Simulation summary

With r2SCANh, we obtain for tetragonal Hg2GeTe4 in I-4, No. 82 a formation energy of -0.18 eV/atom.
Calculations on triclinic MnCu3Si8P12 in P1, No. 1 with HSEsol yield a formation energy of -0.25 eV/atom.
With r²SCAN, we obtain for orthorhombic Sr7Mg16GaO24 in Fmm2, No. 42 a formation energy of -2.80 eV/atom.
Calculations on hexagonal Lu7Pt3 in P63mc, No. 186 with r²SCAN yield a formation energy of -0.90 eV/atom.
With r2SCAN+rVV10, we obtain for stannite Cu2HgSnSe4 in I-42m a formation energy of -0.32 eV/atom.
With r2SCAN+rVV10, we obtain for tetragonal InSn2Sb in I-42d, No. 122 a formation energy of 0.01 eV/atom.
As measured, SnO (P4/nmm) has a formation enthalpy of -286 kJ/mol (tetragonal). With r2SCAN+rVV10, we obtain for α-SnO in P4/nmm a formation energy of -1.25 eV/atom.
With r²SCAN, we obtain for Hf2ZrC2 in C2/m a formation energy of -0.92 eV/atom.
Calculations on hexagonal Zr4AlC3 in P63/mmc, No. 194 with revTPSS yield a formation energy of -0.88 eV/atom.
Calculations on orthorhombic Pb2Sb2O7 in Ima2, No. 46 with HSE06 yield a formation energy of -1.32 eV/atom.
With r²SCAN, we obtain for orthorhombic Sc2AgS in Cmcm, No. 63 a formation energy of -1.15 eV/atom.
With r²SCAN, we obtain for hexagonal SrZrNi2As2 in P63/mmc, No. 194 a formation energy of -0.95 eV/atom.
With r²SCAN, we obtain for monoclinic Ba15ZnO4F24 in Cm, No. 8 a formation energy of -3.79 eV/atom.
Calculations on cubic YPdGa3 in Pm-3m, No. 221 with r2SCAN+rVV10 yield a formation energy of -0.70 eV/atom.
With r2SCAN+U, we obtain for orthorhombic LaTiO3 in Pnma a formation energy of -3.58 eV/atom.
Calculations on tetragonal HfTi2Al5 in I4/mmm, No. 139 with r²SCAN yield a formation energy of -0.46 eV/atom.